BaCa(SeO<sub>4</sub>)<sub>2</sub> (space group R-3)
functional: DFT (r2SCAN)
valence-band separation E<sub>v1</sub> − E<sub>v2</sub>: 0.00 eV

γ-In<sub>2</sub>S<sub>3</sub> (space group P-3m1)
functional: r2SCAN+rVV10
valence-band separation E<sub>v1</sub> − E<sub>v2</sub>: 0.17 eV

K2MoO3(SeO3) (space group P21/c)
functional: DFT (r2SCAN)
valence-band separation E<sub>v1</sub> − E<sub>v2</sub>: 0.00 eV

Zr(HPO<sub>3</sub>)<sub>2</sub> (space group P-3)
functional: r2SCAN+rVV10
valence-band separation E<sub>v1</sub> − E<sub>v2</sub>: 0.21 eV

Na<sub>2</sub>HfSi<sub>2</sub>O<sub>7</sub> (space group P-1)
functional: DFT (r2SCAN)
valence-band separation E<sub>v1</sub> − E<sub>v2</sub>: 0.07 eV

C<sub>12</sub>H<sub>11</sub>N<sub>5</sub>O<sub>2</sub>S (space group Pc)
functional: r2SCAN+rVV10
valence-band separation E<sub>v1</sub> − E<sub>v2</sub>: 0.07 eV

K₃Dy₂TmSe₆ (space group C2/m)
functional: r2SCAN+rVV10
valence-band separation E<sub>v1</sub> − E<sub>v2</sub>: 0.00 eV

RbBi(SO<sub>4</sub>)<sub>2</sub> (space group R-3)
functional: DFT (r2SCAN)
valence-band separation E<sub>v1</sub> − E<sub>v2</sub>: 0.31 eV

Bi<sub>2</sub>MgO<sub>5</sub> (space group P2<sub>1</sub>/c)
functional: DFT (r2SCAN)
valence-band separation E<sub>v1</sub> − E<sub>v2</sub>: 0.00 eV

Rb<sub>3</sub>PaTe<sub>4</sub> (space group Cmmm)
functional: r2SCAN+rVV10
valence-band separation E<sub>v1</sub> − E<sub>v2</sub>: 0.22 eV

C8H18Cl3O5Pr (space group P-1)
functional: r2SCAN+rVV10
valence-band separation E<sub>v1</sub> − E<sub>v2</sub>: 0.05 eV

Sr<sub>2</sub>GaTaO<sub>6</sub> (space group I4/m)
functional: DFT (r2SCAN)
valence-band separation E<sub>v1</sub> − E<sub>v2</sub>: 0.00 eV